DFT results

Ga₁₅RhSn₈O₄₀ [#1] | r2SCANh | calculated band gap with SOC 2.34 eV | D_calc 5.95 g/cm³ | formation energy with respect to competing phases 89 meV per atom
Mg₁₅CdO₁₆ [#123] | HSE06 | calculated band gap with SOC 3.53 eV | D_calc 3.96 g/cm³ | formation energy with respect to competing phases 36 meV per atom
Mg₅RuTe₃₆O₇₈ [#143] | HSE06 | calculated band gap with SOC 1.97 eV
Zn₂NiRe₂TeO₁₄ [#163] | HSE06 | calculated band gap with SOC 2.80 eV